Computed values

When a defect pair of a substitutional Ga impurity at the Hf site and an interstitial H atom in ordered Hf0.5Zr0.5O2 (Pc) (polar orthorhombic phase, Hf and Zr in alternate (001) planes, charge -1, spin 1/2, about C1 symmetry, nucleus: O with 1 Hf at 1.98 Å and 1 Zr at 2.04 Å, 2.47 Å from the atom with the most spin) is calculated with PBEsol on HSE06 geometries (remark: this charge is never the stable one), the isotropic ¹⁷O hyperfine coupling a is -37.9 MHz, the axial ¹⁷O hyperfine coupling b (A∥ = a + 2b) is -5.37 MHz, the quadrupole coupling eQVzz/h of ¹⁷O is 1.11 MHz and the net spin on the atom (in its Voronoi cell) is 0.044 electrons.

When (La + V)-doped rutile TiO2 (16-f.u. cell, Ti sites substituted with 1 La and 1 V) (configuration: lowest energy found, geometry: stress-free, space group: P1, axes: ideal rutile with a ≤ b, single domain, 0 K, fixed strain) is calculated with PBEsol (remark: the same calculation in r2SCAN+rVV10 missed its lab check; the rutile cell is partly reconstructed; the rutile cell can't hold a distortion that may lower it; the cell is polar, so this may be a frozen ferroelectric's response; undoped rutile TiO2 comes out much too soft), the lowest principal static permittivity is 75.2, the middle principal static permittivity is 187 and the highest principal static permittivity is 210.

We ran RPBE ΔSCF on r2SCAN+rVV10 geometries on an N atom (bonded to 2 C and Zr, and to Ti of the surface; N-C 1.46 to 1.47 Å, N-Zr 2.33 Å, N-surface Ti 2.26 Å; one of 2 alike) of intact adsorbed ZrCp(NMe2)3 on bare TiN(100) (coverage 0.86 per nm²) (remark: not checked against measurements; the hole is probably overscreened in this small cell) and found that its core-level N 1s binding-energy shift (relative to N bonded to 2 C and Zr in gaseous ZrCp(NMe2)3, a mean over 3 such atoms, after adding the adsorbate-free surface's work function) is -1.16 eV.

When one impact of a neutral 15 eV Ar atom on clean Si0.5Ge0.5(100)-p(2×2) surface with buckled dimers (incident along the normal, aimed at a point 0.1 Å from the highest Si atom, on a line that passes 0.10 Å from Si 0.9 Å below the top and 1.97 Å from Ge 3.1 Å below the top, slab at 0 K) is calculated with r2SCAN molecular dynamics (remark: one trajectory, not a mean), the greatest depth of the Ar (below the host's highest atom, negative above it) is -0.28 Å, the closest approach of the projectile to any Ge atom is 2.54 Å, the closest approach of the projectile to any Si atom is 1.64 Å, the greatest recoil energy of any of the slab's Si atoms is 8.85 eV and the greatest recoil energy of any of the slab's Ge atoms is 3.95 eV.

We ran r2SCAN ΔSCF on HSE06 geometries on an As atom (bonded to 1 As at 2.44 Å, 1 Al at 2.46 Å, 1 Ga at 2.60 Å and 1 In at 2.70 Å; 4.3 Å from the defect's centre; 1.2 Å into the In0.5Ga0.5As from the interface) at a regular As-As bond with added 2 H (charge +2; 1.1 Å into the In0.5Ga0.5As from the interface) in a stack of Al2O3 on the As-terminated In0.5Ga0.5As(001) surface (remark: atoms' shifts narrowly missed their lab check; one small model of the interface; the alloy is an ordered stand-in; atoms move off their sites) and found that its core-level As 3d binding-energy shift (relative to the same atom without the defect) is 1.56 eV.

When the removal of one surface atom as AuF3(g) on Au(111) + 13.7 F/nm² (adsorbed on the bare surface) (lateral cell area of 0.87 nm²) is calculated with r2SCAN+rVV10 (remark: not checked against measurements; a rebuilt layer, which a real surface needn't reach; an upper bound), the removal energy (at the easiest site found, with any ligands taken from the surface) is 3.17 eV.

We ran PBEsol on the band of the symmetric C-H stretch of CH3 bonded to O (one mode per cell) at the reacting site before the step OMe* → O* + CH3* (earlier: OMe is adsorbed alone) on uncovered (110) face of molybdenum (lateral cell size 1.1 nm²) and found that its mean length of the stretching bonds is 1.103 Å.

When an N vacancy with added H near the interface of Si3N4 on the polar faces of Al0.25Ga0.75N (1.4 Å into the amorphous Si3N4 from interface 2, the N face, (000-1), of Al0.25Ga0.75N against Si3N4) is calculated with r2SCAN (remark: one site in one model; the passivant doesn't stay bonded at the defect; its depth differs with its charge; not checked against measurements), the binding energy (positive if bound) relative to a free H atom (Fermi level at the VBM of Al0.25Ga0.75N) is 5.28 eV and the binding energy (positive if bound) relative to a free H atom (Fermi level at mid-gap of Al0.25Ga0.75N) is 3.83 eV.

When N on O's site next to Y on Zr's site in ZrSiO4 (I41/amd) (charge 0, spin 1, about Cs symmetry, nucleus: Zr with 7 O at 2.06 to 2.30 Å and 1 N at 2.26 Å, 2.26 Å from the atom with the most spin) is calculated with r2SCAN on HSE06 geometries (remark: the isotropic part lacks core polarization; in a test radical the isotropic part was over 25% off the all-electron value), the axial ⁹¹Zr hyperfine coupling b (A∥ = a + 2b) is 0.58 MHz.

When an O atom (bonded to 4 Zn; 2.90 Å from the defect) at an O vacancy holding two H (charge +2; as one H on metal and a hydroxyl; the missing O was bonded to 4 Zn; nearest metals Zn at 1.9 Å, Zn at 2.0 Å, Zn at 2.2 Å, Zn at 2.4 Å and Zn at 2.7 Å) in amorphous In-Zn oxide (In:Zn = 1:5) is calculated with r2SCAN (remark: such values missed their lab check; a learned potential made the glass), the quadrupole coupling C_Q of ¹⁷O is 0.71 MHz and the field-gradient asymmetry η is 0.39.

When the etch step CF3I(g) → CF3 (on 1 O) + I (on 3 In) (CF3I breaking its C-I bond) on adsorbate-free bixbyite In2O3(111) (periodic slab with a lateral area of 1.78 nm²) is calculated with r2SCAN+rVV10, the I-C distance at the transition state (a bond that the reaction breaks) is 2.85 Å and the lower bound on the transition state's imaginary frequency is 224 cm-1.

We ran HSE06 on r2SCAN geometries on an O atom (bonded to 2 Ga and 1 Zn; 2.36 Å from the defect) at an O vacancy (charge +2; the missing O was bonded to 2 In and 1 Ga; nearest metals Ga at 2.0 Å, In at 2.4 Å, In at 2.4 Å, Zn at 3.1 Å and Ga at 3.3 Å) in non-crystalline In–Ga–Zn oxide with [In]:[Ga]:[Zn] = 2:1:2 (remark: such values missed their lab check; a learned potential made the glass) and found that its quadrupole coupling C_Q of ¹⁷O is 5.42 MHz.

When an interstitial Ar atom in zinc blende BP is calculated with r2SCAN, the Bader charge of the Ar atom (defect charge +1) is -0.19 e and the Bader charge of the Ar atom (defect charge 0) is -0.12 e.

We ran transition-state theory on rev-vdW-DF2//r2SCAN+rVV10 on the reaction SiH3(NiPr2) → SiH3* + NiPr2* (dissociative adsorption) on bare W(110) (1.13 nm² cell) (remark: r2SCAN+rVV10 missed its lab check on barriers) and found that its log10 of the rate constant of crossing the barrier in s⁻¹ (from the adsorbed state, 100 °C) is 5.8, its log10 of the rate constant of crossing the barrier in s⁻¹ (from the adsorbed state, 200 °C) is 7.3, its log10 of the rate constant of crossing the barrier in s⁻¹ (from the adsorbed state, 300 °C) is 8.3 and its log10 of the rate constant of crossing the barrier in s⁻¹ (from the adsorbed state, 400 °C) is 9.0.

We ran r2SCAN on a defect pair of a substitutional Be impurity at the Ga site and an interstitial H atom in CuAu-I ordered In0.5Ga0.5As (P-4m2) (In and Ga in alternate (001) planes (the real alloy is mostly random), charge 0, Cs symmetry, local vibrational mode: the 3rd highest of 6) (remark: the cell may be too small; less sure, as it changed much with one k-point) and found that its share of the mode's kinetic energy (on the defect's Be) is 0.89, its share of the mode's kinetic energy (on the defect's H) is 0.04, its share of the mode's kinetic energy (on an As 2.25 Å from the defect's Be, the higher in share of 2 such) is 0.03, its share of the mode's kinetic energy (on an As 2.25 Å from the defect's Be, the lower in share of 2 such) is 0.03 and its angle of the motion from the c axis (for the defect's Be) is 90 degrees.

We ran PBEsol on diffusion of the interstitial N along the coincidence interface of NiAl(110) with N-terminated wurtzite AlN(000-1) (coincidence-site match of 8:11 surface cells, θ = 12.4°, AlN strain 3.7%, -2.7%) (remark: the same calculation in r2SCAN missed its lab check; an idealized interface) and found that its migration barrier (along [001]) is 1.90 eV, its migration barrier (along [1-10]) is 1.90 eV, its migration barrier in the easiest direction minus the bulk's is 1.39 eV and its migration barrier in the easiest direction minus the bulk's, plus the segregation energy is -0.63 eV.

We ran LAK on r2SCAN geometries on a Zn atom (bonded to 4 O; 2.98 Å from the defect) at an O vacancy holding two H (charge +2; as one H on metal and a hydroxyl; the missing O was bonded to 2 Ga and 1 Zn; nearest metals Ga at 1.7 Å, Zn at 2.0 Å, Ga at 2.9 Å, Zn at 3.0 Å and Ga at 3.3 Å) in amorphous oxide of Ga and Zn in the atomic ratio 1:5 (remark: such values missed their lab check; a learned potential made the glass) and found that its quadrupole coupling C_Q of ⁶⁷Zn is 47.5 MHz.

When a Cl atom (bonded to Ti; Cl-Ti 2.19 Å) of intact adsorbed TiCl4 on amorphous HfO2 bearing 6.7 fluorine atoms per square nanometer (0.84 nm⁻² coverage) is calculated with r2SCAN+rVV10 (remark: one small patch, and a learned potential made the glass; the surface is metastable, as it has a lower form; a bond of the surface opens), the height above the adsorbate-free surface's top heavy atom is -0.5 Å.

We ran r2SCAN on an extra Ar atom in amorphous TiN (mean over cells, without zero-point energy) (remark: not checked against measurements; leaves out a cell with no converged saddle; for H in metallic glasses such barriers are mostly above the measured ones; a learned potential made the glass) and found that its activation energy of permeation (per atom, from Ar gas) is 7.55 eV.

When an O atom (bonded to 3 Ga; 3.74 Å from the defect) at interstitial H (charge +1; as a hydroxyl; nearest metals Ga at 2.3 Å, Ga at 2.5 Å, Ga at 2.6 Å, Ga at 2.7 Å and Ga at 2.9 Å) in amorphous oxide of In and Ga in the atomic ratio 1:5 is calculated with r2SCAN (remark: not checked against measurements; a learned potential made the glass; without the cell's charged background, about 0.2 eV higher per unit of positive charge; with the core hole its sign may differ), the initial-state O 1s binding-energy shift (relative to its element's mean in the defect-free film) is 0.23 eV and the initial-state O 1s binding-energy shift (relative to the same atom without the defect) is 0.26 eV.

We ran ωB97X-D3(BJ) on the gas-phase proton-transfer ligand exchange between CoCl2 and (CH3)3CNH2 forming Co((CH3)3CNH)Cl + HCl and found that its reaction entropy at 298 K and 1 bar is -5.0 J/(mol K) and its zero-point contribution to the reaction enthalpy is -14.3 kJ/mol.

When NH3* → NH2* + H* on Ir(111) already carrying 2.9 × 10¹⁴ PF3/cm² (simulation cell of 1.03 nm² in the surface plane) is calculated with harmonic transition-state theory on optB88-vdW//rev-vdW-DF2 (remark: the same calculation in rev-vdW-DF2 missed its lab check on clean surfaces' barriers; any barrier to entering the layer is left out), the log10 of the reaction probability per collision from the gas (300 °C, if the layer doesn't block it) is -2.5.

When adsorbed RuO4 on a bare β-Ga2O3 (010) surface (coverage 0.73 × 10¹⁴ cm⁻², molecular state) is calculated with r2SCAN+rVV10 (remark: not checked against measurements; the gap nearly closes, so it's sensitive to the cell and method; the surface is metastable, as it has a lower form), the adsorption energy (negative if bound) is -1.91 eV.

When a polar o-phase (Pca21) ZrO2 (111) film with 5 layers of metal ions and vacuum on both sides (polar axis: c, surface substitution: O by NH, 2 per face, cell area: 46 Å²) is calculated with LDA on r2SCAN+rVV10 geometries (remark: not checked against measurements; sensitive to the arrangement of H), the vacuum level at the polarization's positive face minus that at its negative face is -1.20 eV.